Calculated properties

[r2SCAN on r2SCAN+rVV10 geometries] hydroxylated monoclinic HfO₂ (1̄11) facet with 2.3 terminal OH and 2.3 μ-OH groups per nm², C atom (in C12H29N3Ta; bonded to 2 H, N and C; one of 4 alike) of the adsorbed product of the step O-H* + Ta(NtBu)(NEt2)3 → O-Ta(NtBu)(NEt2)2* + HNEt2, coverage 0.76 per nm² (remark: the product may have lower forms): ground-state QTAIM charge of C = 0.38 e, QTAIM charge of C in the presence of the core hole, including the hole's charge = -0.77 e, screening electrons gained by the adsorbate with the core hole (Bader count, which overstates charge transfer) = 0.16, full span of initial-state C 1s XPS shifts within the set of like atoms (highest − lowest) = 0.65 eV
[harmonic transition-state theory on RPBE//rev-vdW-DF2] the reaction Ir(MeCp)(chd)* → Ir(chd)* + (MeCp)* on Ir(211) precovered with 1.6 (MeCp) per nm², 1.82 nm² cell, chd: 1,3-cyclohexadiene (remark: may be too fast, as any rise to the separated fragments isn't counted): decadic logarithm of the reactive sticking coefficient at 300 °C in the absence of blocking by the layer = -17.6
[r2SCAN with HSE06 band edges] luzonite Ga₃AlAs₄ (space group P4̄3m), Hf on the Ga site (Hf_Ga), an ordered alloy, in the growth that favours it most, with chemical potentials relative to the elements of -1.46 eV for Hf and -0.06 eV for Ga (remark: not checked against measurements): formation energy at the VBM for charge state +1 = 1.16 eV, formation energy at the VBM for charge state 0 = 2.49 eV, formation energy at the VBM for charge state -1 = 4.43 eV, formation energy with the Fermi level at midgap = 2.00 eV
[RPBE//rev-vdW-DF2] reaction Pt(CH3)2(CO)2* → Pt(CH3)2(CO)* + CO* on Si-terminated PtSi(011) (axes b < a < c) precovered with 2.5 H per nm², 1.58 nm² cell (remark: it may split as it lands; only an estimate, as no saddle converged): activation energy (E_a) relative to the adsorbed reactant state = 0.50 eV
[HSE06+rVV10 on r2SCAN+rVV10 geometries] one Mg atom on suspended single-layer 1H-WSe₂ with a pair of neighbouring V_Se in the upper face (remark: the same calculation in r2SCAN+rVV10 missed its lab check): binding energy at the most stable site, relative to the free atom (positive = bound) = 1.71 eV, transition-state energy for penetration relative to the free atom = 2.05 eV, energy relative to an adatom on the pristine sheet at its deepest site = -1.41 eV, ΔE_TS for passing through the sheet (ref. adatom on pristine sheet) = 2.35 eV
[PBE0-D3(BJ)/SMD//B3LYP-D4 with 12 explicit outer waters] formation of neutral [Cd(C₄H₄O₆)(H₂O)₅] plus H₂O and H⁺ from the [Cd(C₄H₅O₆)(H₂O)₆]⁺ cation in water, ligand, in any protonation state: L-tartrate (remark: the same calculation in ωB97M-V/SMD missed its lab check; the method's mean absolute error on like measurements is 2.2 log units): ionisation constant pKa at 25 °C = 0.9
[HSE06-D3(BJ)//r2SCAN+rVV10] (110) face of silicon with one hydrogen atom chemisorbed on every outermost atom, reaction Si-H* + Si2Cl6 → Si-Si(SiCl3)Cl2* + HCl (ligand exchange on a hydrogen-ended surface; SiCl3 = trichlorosilyl), 1.25 nm² cell (remark: not checked against measurements): forward barrier from the adsorbed state = 2.49 eV, energy of the activated complex with the isolated reactants taken as zero = 1.94 eV, E_a,rev (from adsorbed products) = 1.74 eV, overall E_a (max. rise from any state to a later state, incl. desorption) = 2.49 eV
[r2SCAN+rVV10] Q³ α-cristobalite SiO₂(101) surface (4.9 SiOH nm⁻²), band of the Si-O stretch of O bonded to Hf and Si (mixed with the Hf-O stretch of O bonded to Hf and Si; one mode per cell) at the reacting site after the step O-SiMe3* + HfCl4 → O-HfCl3* + SiMe3Cl (earlier: SiMe3(NMe2) binds at O-H and loses NMe2 as HNMe2), 1.6 nm² cell (remark: not checked against measurements; the product may have lower forms): infrared intensity I_⊥ (per cell, field perpendicular to the surface plane) = 380 km/mol
[r2SCAN on r2SCAN+rVV10 geometries] bare Mo(110), surface Mo atom (bonded to H and 10 Mo, and to Si of the adsorbate; 0.1 Å above the adsorbate-free surface's top heavy atom; one of 2 alike) beside reacted SiH3(NEt2) (split into C4H11NSi (on Mo) and 2 × H (on Mo)), coverage 0.89 per nm² (remark: other products may be lower): ground-state QTAIM charge of Mo = 0.19 e, QTAIM charge of Mo in the presence of the core hole, including the hole's charge = -0.31 e, full span of initial-state Mo 3d5/2 XPS shifts within the set of like atoms (highest − lowest) = 0.09 eV
[r2SCAN+rVV10] short-circuited NiAl(001)/Zn₀.₆₇Mg₀.₃₃O(0001)/NiAl(001) capacitor with a wurtzite film and Al-terminated electrodes, 8 cation planes thick, ordered alloy with zigzag chains of the rarer cation, CsCl-type NiAl strained to fit the film, single domain, planes counted from the interface that the polarization points away from (remark: not checked against measurements; an interface reacted): mean net Bader charge on the cations of cation layer 1 = 1.29 e, mean net Bader charge on the cations of cation layer 2 = 1.40 e, mean net Bader charge on the cations of cation layer 3 = 1.40 e, mean net Bader charge on the cations of cation layer 4 = 1.40 e, mean net Bader charge on the cations of cation layer 5 = 1.40 e, mean net Bader charge on the cations of cation layer 6 = 1.40 e
[ωB97X-D3(BJ)] intermediate of the gas-phase ligand exchange NbCp(CO)4 + AlCl3 → NbCl(CO)4 + AlCpCl2, singlet, with both the old and the new bonds: entropy difference ΔS vs. free reactants (298 K, 1 bar) = -183.7 J/(mol K), Nb–Cl distance for the extra bond between the two reactants = 2.69 Å, bond order (Mayer) of the additional Nb···Cl bonding interaction between the reactants = 0.42, Hirshfeld partial charge summed over the first reactant's atoms = 0.08 e
[HSE06//r2SCAN+rVV10] (2×1) Ge(100) with Cl on every dimer atom, one each, after 0.8 nm⁻² of the Cl is displaced by F, removal of one surface atom as GeF(g), 1.28 nm² cell (remark: not checked against measurements; an upper bound): E_removal (easiest site found, any ligands from the surface) = 4.47 eV
[HSE06 on r2SCAN+rVV10 geometries] lithium- and yttrium-codoped wurtzite ZnO, with 8.33% and 8.33% of cation sites occupied, respectively, stress-free, one quasi-random Zn40Li4Y4O48 cell, uniform polarization reversal through the layered hexagonal structure (remark: not checked against measurements): ferroelectric switching barrier = 77.5 meV per formula unit
[HISS] S-decorated V_N near the interface between Al₂O₃ and GaN(0001), 1.5 Å into the GaN from interface 1, the Ga face, (0001), of GaN against Al2O3 (remark: one site in one model; the defect moves or rebonds away from this site; includes a wider rearrangement of the stack; not checked against measurements): binding energy of S relative to a free S atom (positive if bound), charge state +1 before and after binding = 4.41 eV, energy gain on capture of a neutral S atom from vacuum (Fermi level at the centre of the GaN gap, positive if exothermic) = 4.41 eV
[r2SCAN+rVV10] hydroxylated α-Al₂O₃(0001) surface with 15.3 nm⁻² of bridging OH, reaction OH* + H2O2 → OOH* + H2O (surface group's replacement), 1.37 nm² cell (remark: not checked against measurements; the product isn't quite the equation's): reaction energy after byproduct desorption, relative to the separated reactants = 2.34 eV, ΔE_rxn from separated reactants to products still adsorbed on the surface = 1.22 eV, energy required to desorb the gaseous product = 1.12 eV
[HISS] intact Hf-O bond near the interface of amorphous HfO₂ on single-layer MoS₂, 2.1 Å into the amorphous HfO2 from interface 1, total charge 0, reaction: Hf-O + HF → Hf-F + H-O (remark: one path at one site in one model; not checked against measurements): E_FS − E(site⁰) − E(HF, gas) = -0.92 eV
[DFT-r2SCAN] P grain-boundary diffusion in the (112̄1)[11̄00] symmetric tilt GB of HCP Ru (remark: this method missed its lab check): total activation energy for diffusion along [11̄00] = 2.96 eV, total activation energy for diffusion along [112̄6̄] = 3.03 eV, activation energy difference relative to bulk diffusion, along the easiest direction = -0.66 eV, Q_gb,min − Q_bulk + E_seg = -1.83 eV
[r2SCAN-D4/SMD//B3LYP-D4 with no outer waters] aqueous conversion of [V(C2H5O7P2)(OH)(H2O)3]⁻ (octahedral, triplet, ligand bound by 2 phosphoryl O, protonated at alcohol O and phosphoryl O) to [V(C2H5O7P2)(OH)(H2O)2]⁻ (octahedral, triplet, ligand bound by 3 phosphoryl O, protonated at alcohol O and phosphoryl O), balanced by liquid water; ligand, in any protonation state: 1-hydroxyethane-1,1-diphosphonate (remark: not checked against measurements): standard Gibbs energy change (ΔG°, 25 °C) = 9.2 kJ mol⁻¹
[LAK on r2SCAN geometries] amorphous In-Ga mixed oxide with a molar In-to-Ga ratio of 1:1, Ga atom (bonded to 5 O; 3.75 Å from the defect) at an O vacancy (charge 0; the missing O was bonded to 2 In and 2 Ga; nearest metals Ga at 1.3 Å, In at 1.9 Å, In at 2.2 Å, Ga at 2.6 Å and Ga at 3.6 Å) (remark: such values missed their lab check; a learned potential made the glass): ⁷¹Ga quadrupolar coupling constant C_Q = -16.4 MHz
[rev-vdW-DF2] reaction 2 AlH3(N(CH3)3)(g) + NiCp(NO)(g) → NiAl(s) + AlCp(g) + 2 N(CH3)3(g) + 1/2 H2(g) + NH3(g) + H2O(g) (remark: this method missed its lab check, putting depositions too far uphill): ΔE_rxn (electronic) = -3.74 eV, Gibbs free energy change at 200 °C for gaseous reactants and products each at 1 bar = -5.05 eV, Gibbs free energy change at 300 °C for gaseous reactants and products each at 1 bar = -5.39 eV, Gibbs free energy change at 400 °C for gaseous reactants and products each at 1 bar = -5.72 eV
[DFT-r2SCAN] diplatinum silicide (space group I4/mmm), freestanding 1.65 nm thick membrane with (101) surface orientation, made, 15 atomic layers, both faces Pt-terminated and cut 0.82 Å above the next Si layer, 300 K, current along [1-1-1] (remark: not checked against measurements): ballistic conductance per unit width G/W = 11.4 G₀/nm, ballistic conductance per unit area = 0.536 ×10¹⁵ S/m², conductance per unit cross section relative to bulk in the ballistic limit = 0.667, conductivity relative to bulk at the same constant relaxation time = 0.494
[a mean-field microkinetic model on RPBE//rev-vdW-DF2 (worse than guessing on published processes)] thermal ALD of CuAl2 on Al/Cu-terminated θ-CuAl2(101) from Cu(P(CH3)3)Cp, then Al(CH3)2Cl, then H2, doses: 10 Pa for 2 s then 100 Pa for 10 s then 100 Pa for 10 s, with 5 s purges (remark: this model missed its lab check; the window may not be saturated; the precursor already loosens a ligand as it lands; the model has no sink for the precursor's carbon, so any that stays limits growth; saturation is unsure, as dense layers rebuild the surface; a dose's limit may be the assumed depth at some temperatures): T_low of the atomic layer deposition window, scanned from 50 to 400 °C = 400 °C
[HSE06 on r2SCAN geometries] amorphous Ga-Zn oxide (Ga:Zn = 5:1), Ga atom (bonded to 5 O; 3.96 Å from the defect) at interstitial H (charge +1; as a hydroxyl; nearest metals Ga at 2.4 Å, Ga at 2.5 Å, Ga at 2.7 Å, Ga at 3.1 Å and Ga at 3.4 Å) (remark: such values missed their lab check; a learned potential made the glass; includes a lasting rearrangement of the glass): ⁷¹Ga quadrupolar coupling constant C_Q = 18.4 MHz
[DFT-HSE06] hexagonal lanthanum oxide, Sr-Hf pair (Sr_La–Hf_La), charge +1, spin 1/2, about C1 symmetry, nucleus: La with 7 O at 2.34 to 2.77 Å, 2.67 Å from the atom with the most spin (remark: a lower, rearranged state exists): ∫(ρ↑ − ρ↓) dV over the atom's Voronoi cell = -0.004 electrons, d-projected spin magnetization within the atom's PAW sphere = -0.002 electrons